Calculated properties

In2NP (P3m1), (11-20) surface, 5.8 Å film by PBE+D3 => CBM depth below vacuum 4.70 eV
orthorhombic ZnSb (Pbca), (010) surface, 7.7 Å film by DFT-PBE => CBM depth below vacuum 3.88 eV
(11-20) Ga2AsSb surface (P3m1), 8.4-Å-thick slab by optB86b-vdW => CBM depth below vacuum 4.04 eV
MoWS2Se2 (Cm), two-dimensional crystal, 1 monolayer by DFT-r2SCAN => CBM depth below vacuum 4.04 eV